According to PBEsol+DMFT, ZrMn2Cd3 (P4/mmm, No. 123) has a largest screened d-shell local moment in the paramagnetic phase of 3.551 μB and a maximum equal-time d-shell moment of 3.659 μB.
At the PBEsol+DMFT level, Co5Al7 (Amm2) shows a largest screened d-shell local moment in the paramagnetic phase of 0.345 μB, a maximum equal-time d-shell moment of 1.391 μB and a quasi-particle mass in units of the bare band mass of 1.462.
According to PBEsol+DMFT, TiMnIrNi (P42/mmc) has a largest screened d-shell local moment in the paramagnetic phase of 3.232 μB and a maximum equal-time d-shell moment of 3.465 μB.
According to PBEsol+DMFT, CoAg4Cu3 (Pm, No. 6) has a largest screened d-shell local moment in the paramagnetic phase of 1.556 μB, a maximum equal-time d-shell moment of 1.807 μB and a quasi-particle mass in units of the bare band mass of 4.777.
According to PBEsol+DMFT, Sc3Ti3P2As3Sb (Cm) has a largest screened d-shell local moment in the paramagnetic phase of 0.166 μB, a maximum equal-time d-shell moment of 1.611 μB and a quasi-particle mass in units of the bare band mass of 1.139.
According to PBEsol+DMFT, D03 trimanganese silicide (+0.5% biaxial strain in the (001) plane) has a largest screened d-shell local moment in the paramagnetic phase of 2.222 μB and a maximum equal-time d-shell moment of 2.699 μB.
At the PBEsol+DMFT level, Mo3VS8 (P-6m2, No. 187) (+0.75% biaxial strain in the (0001) plane) shows a largest screened d-shell local moment in the paramagnetic phase of 0.496 μB, a maximum equal-time d-shell moment of 1.817 μB and a quasi-particle mass in units of the bare band mass of 1.471.
At the PBEsol+DMFT level, TiZr3Co4 (Pmmm) shows a largest screened d-shell local moment in the paramagnetic phase of 0.392 μB, a maximum equal-time d-shell moment of 1.611 μB and a quasi-particle mass in units of the bare band mass of 1.496.
At the PBEsol+DMFT level, L12 PtNi3 (Pm-3m) (+2.4% shear strain between [110] and [001]) shows a largest screened d-shell local moment in the paramagnetic phase of 0.328 μB, a maximum equal-time d-shell moment of 1.057 μB and a quasi-particle mass in units of the bare band mass of 2.012.
At the PBEsol+DMFT level, FeBi2PbO6 (R3) (R3 order with 29% unlike pairs) shows a largest screened d-shell local moment in the paramagnetic phase of 4.582 μB and a maximum equal-time d-shell moment of 4.627 μB.
At the PBEsol+DMFT level, Mn2Co2Ni3 (Cmmm, No. 65) (remark: not the ground state) shows a largest screened d-shell local moment in the paramagnetic phase of 3.373 μB and a maximum equal-time d-shell moment of 3.569 μB.
According to PBEsol+DMFT, BiNiO3 (Pm-3m) has a largest screened d-shell local moment in the paramagnetic phase of 0.500 μB, a maximum equal-time d-shell moment of 1.318 μB and a quasi-particle mass in units of the bare band mass of 2.575.
According to PBEsol+DMFT, Ti4AlN3 (P63/mmc) has a largest screened d-shell local moment in the paramagnetic phase of 0.064 μB, a maximum equal-time d-shell moment of 1.537 μB and a quasi-particle mass in units of the bare band mass of 1.175.
According to PBEsol+DMFT, Nb3NiO8 (Cm, No. 8) has a largest screened d-shell local moment in the paramagnetic phase of 1.873 μB and a maximum equal-time d-shell moment of 1.914 μB.
According to PBEsol+DMFT, D019 MoCo3 (+0.5% biaxial strain in the (0001) plane) has a largest screened d-shell local moment in the paramagnetic phase of 0.240 μB, a maximum equal-time d-shell moment of 1.768 μB and a quasi-particle mass in units of the bare band mass of 1.538.
At the PBEsol+DMFT level, Mn6PtAl (Pm-3, No. 200) shows a largest screened d-shell local moment in the paramagnetic phase of 3.489 μB and a maximum equal-time d-shell moment of 3.657 μB.
According to PBEsol+DMFT, Ta4Mo (R-3m, No. 166) has a largest screened d-shell local moment in the paramagnetic phase of 0.090 μB, a maximum equal-time d-shell moment of 1.718 μB and a quasi-particle mass in units of the bare band mass of 1.014.
At the PBEsol+DMFT level, Nb4V4Ru4Al3Ga (P-43m) shows a largest screened d-shell local moment in the paramagnetic phase of 2.393 μB and a maximum equal-time d-shell moment of 2.790 μB.
According to PBEsol+DMFT, SrRhHgGa2 (P4/mmm, No. 123) (on the lattice of SrCoHgGa2) has a largest screened d-shell local moment in the paramagnetic phase of 0.041 μB, a maximum equal-time d-shell moment of 1.090 μB and a quasi-particle mass in units of the bare band mass of 1.021.
According to PBEsol+DMFT, FeRhNi2 (P4/mmm, No. 123) has a largest screened d-shell local moment in the paramagnetic phase of 2.572 μB and a maximum equal-time d-shell moment of 2.805 μB.
At the PBEsol+DMFT level, Co8Fe4AlSi3 (Pm-3m, No. 221) (-1.5% biaxial strain in the (001) plane) shows a largest screened d-shell local moment in the paramagnetic phase of 2.489 μB and a maximum equal-time d-shell moment of 2.710 μB.
According to PBEsol+DMFT, Ba2PrRuO6 (P4/mmm, No. 123) (P4/mmm order with 67% unlike pairs) has a largest screened d-shell local moment in the paramagnetic phase of 2.231 μB and a maximum equal-time d-shell moment of 2.572 μB.
According to PBEsol+DMFT, Heusler TiFe2Ga has a largest screened d-shell local moment in the paramagnetic phase of 0.583 μB, a maximum equal-time d-shell moment of 1.849 μB and a quasi-particle mass in units of the bare band mass of 1.712.
At the PBEsol+DMFT level, Fe2CoNi (I4/mmm, No. 139) shows a largest screened d-shell local moment in the paramagnetic phase of 1.851 μB and a maximum equal-time d-shell moment of 2.392 μB.
At the PBEsol+DMFT level, Ru4CoAu4 (I4/mmm, No. 139) (-1.2% biaxial strain in the (100) plane) shows a largest screened d-shell local moment in the paramagnetic phase of 1.559 μB, a maximum equal-time d-shell moment of 1.857 μB and a quasi-particle mass in units of the bare band mass of 2.107.
At the PBEsol+DMFT level, FeAuAs4 (P2/m) shows a largest screened d-shell local moment in the paramagnetic phase of 0.361 μB, a maximum equal-time d-shell moment of 1.644 μB and a quasi-particle mass in units of the bare band mass of 1.316.
At the PBEsol+DMFT level, Ni2SnSb (Amm2, No. 38) shows a largest screened d-shell local moment in the paramagnetic phase of 0.036 μB, a maximum equal-time d-shell moment of 0.957 μB and a quasi-particle mass in units of the bare band mass of 1.205.
At the PBEsol+DMFT level, Zr5CrN6 (C2/m) (remark: not the ground state) shows a largest screened d-shell local moment in the paramagnetic phase of 2.523 μB and a maximum equal-time d-shell moment of 2.804 μB.
According to PBEsol+DMFT, Ti3Se4 (C2/m, No. 12) (+1.5% uniaxial strain along [001], other dimensions held) has a largest screened d-shell local moment in the paramagnetic phase of 0.490 μB, a maximum equal-time d-shell moment of 1.598 μB and a quasi-particle mass in units of the bare band mass of 1.391.
According to PBEsol+DMFT, MoSn3S4Se4 (P3m1, No. 156) has a largest screened d-shell local moment in the paramagnetic phase of 1.317 μB, a maximum equal-time d-shell moment of 2.199 μB and a quasi-particle mass in units of the bare band mass of 1.949.
At the PBEsol+DMFT level, Ti3Nb3Ir2 (Pmm2, No. 25) shows a largest screened d-shell local moment in the paramagnetic phase of 0.195 μB, a maximum equal-time d-shell moment of 1.734 μB and a quasi-particle mass in units of the bare band mass of 1.141.
According to PBEsol+DMFT, TaMnIr2 (Pmmm) (+1.5% biaxial strain in the (001) plane) (remark: not the ground state) has a largest screened d-shell local moment in the paramagnetic phase of 2.054 μB and a maximum equal-time d-shell moment of 2.705 μB.